Simulation summary

Task: estimate the one-shot HSE06 on r2SCAN+rVV10 orbitals and geometries result for a free-standing (101) slab of nonpolar orthorhombic (Pbcn) ZrO2 with 8 cation layers (indexed on a 5.0 × 5.6 × 5.2 Å cell, with 3 H2O taken up on each face per 41 Å² cell) (remark: the same calculation in r2SCAN+rVV10 missed its lab check; the Pbcn crystal isn't quite a minimum).
Answer: surface energy (mean of both faces, relative to the crystal and free H2O at 0 K) 0.0 J/m²

Q: What does r2SCAN meta-GGA give for wurtzite-structure AlN containing 4.17 at.% beryllium and 4.17 at.% zirconium relative to total cations (stress-free, one quasi-random Al44Be2Zr2N48 cell) (remark: not checked against measurements)?
A: The cell parameter a is 3.121 Å and the c-axis length is 4.976 Å.

Task: estimate the r2SCAN+rVV10 result for polar orthorhombic (Pca21) ZrO2 with Ga on 6.25% of the cation sites and compensating vacancies on 1.56% of the O sites (stress-free, one quasi-random Zr30Ga2O63 cell, lowest unconstrained path found for polarization reversal in 32 formula units) (remark: not checked against measurements).
Answer: energy barrier for polarization reversal 24.1 meV per formula unit

Q: What does RPBE//rev-vdW-DF2 give for HCN on the mixed cobalt/silicon-terminated CoSi (100) surface (remark: the same calculation in rev-vdW-DF2 missed its lab check)?
A: The surface binding energy of the adsorbate, Eb (negative if bound) is -0.67 eV and the energy of formation from CH4(g), NH3(g) and H2(g) is 2.53 eV.

Task: estimate the HSE06 + Boltzmann transport with a constant relaxation time result for orthorhombic Ca-Au-Al compound CaAuAl (Pnma, No. 62) (r2SCAN structure, axes b < a < c) (remark: the same calculation in r2SCAN missed its lab check on Hall coefficients for a constant mean free path).
Answer: ordinary RH at 295 K (H ∥ a, low-field limit, negative if electron-like) 2.56 ×10⁻¹⁰ m³/C, ordinary RH (B ∥ b, B → 0, 295 K) -1.69 ×10⁻¹⁰ m³/C, ordinary Hall coefficient R0 in the low-field limit (T = 295 K, H ∥ c, negative for electrons) 1.96 ×10⁻¹⁰ m³/C and ordinary ⟨RH⟩ (295 K, B → 0, orientation average) 0.940 ×10⁻¹⁰ m³/C

Q: What does r2SCAN meta-GGA give for an O atom (bonded to 3 In; 3.15 Å from the defect) at an O vacancy holding two H (charge +2; as one H on metal and a hydroxyl; the missing O was bonded to 4 In; nearest metals In at 2.1 Å, In at 2.2 Å, In at 2.3 Å, In at 2.3 Å and In at 3.4 Å) in amorphous In-Ga-Zn oxide (In:Ga:Zn = 10:1:1) (remark: such values missed their lab check; a learned potential made the glass)?
A: The nuclear quadrupole coupling constant C_Q of ¹⁷O is 3.75 MHz and the EFG asymmetry parameter η is 0.22.

Task: estimate the r2SCAN meta-GGA result for Sb on the Si site at the coincidence interface between tetragonal MoSi2(110) and Ti-terminated TiN(111) (substituting on the most open Si site, one solute atom per 0.71 nm², matched at 4:9 surface cells, rotated by 0.1°, TiN strained by 0.9% and 0.6%) (remark: not checked against measurements; an idealized interface, with no sites tried inside the TiN).
Answer: solute segregation energy, referenced to a substitutional site in bulk MoSi2 (negative values favour segregation) -0.56 eV

Task: estimate the DFT (PBEsol) result for W_Al at the (101)[010] symmetric tilt grain boundary in θ-CuAl2 (one solute atom per 0.92 nm²) (remark: not checked against measurements; a lower structure of the clean boundary exists).
Answer: lowest segregation energy, referenced to a substitutional site in bulk CuAl2 (negative values favour segregation) -0.14 eV

Task: estimate the r2SCAN-D4//ωB97X-D3(BJ) result for the gas-phase dissociative electron attachment e⁻ + WH2Cl2 → WH2Cl⁻ + Cl (remark: not checked against measurements).
Answer: thermochemical threshold at 0 K 3.06 eV

Task: estimate the HSE06 hybrid DFT result for V_GaH_3 near the interface of amorphous HfO2 on amorphous InGa3Zn2O8 (3.0 Å into the amorphous InGa3Zn2O8 from interface 1) (remark: one site in one model; includes a wider rearrangement of the stack; not checked against measurements).
Answer: Eb (positive = bound) vs. 3 isolated interstitial H atoms 4.9 Å into a-InGa3Zn2O8, EF at midgap of a-InGa3Zn2O8 -0.57 eV and H binding energy, positive when bound, referenced to 3 separate H_i 4.9 Å into a-InGa3Zn2O8, EF at the CBM of a-InGa3Zn2O8 1.28 eV

Task: estimate the B2GP-PLYP-D3(BJ)//ωB97X-D3(BJ) result for the gas-phase dissociative electron attachment e⁻ + AuBr → Au⁻ + Br (remark: not checked against measurements; includes a large, rough spin-orbit shift).
Answer: thermochemical threshold at 0 K 0.41 eV

Task: estimate the r2SCAN meta-GGA result for a Ga atom (bonded to 4 O; 2.71 Å from the defect) at interstitial H (charge +1; as a hydroxyl; nearest metals Zn at 2.4 Å, In at 2.6 Å, Zn at 2.6 Å, Ga at 2.7 Å and In at 2.8 Å) in amorphous In-Ga-Zn oxide (In:Ga:Zn = 2:1:1) (remark: not checked against measurements; a learned potential made the glass; includes a lasting rearrangement of the glass; without the cell's charged background, about 0.2 eV higher per unit of positive charge; with the core hole its sign may differ).
Answer: Ga 1s binding energy shift in the initial-state approximation, relative to the Ga mean in the pristine film -0.38 eV and initial-state contribution to the Ga 1s binding energy shift, referenced to the same atom with no defect present -0.16 eV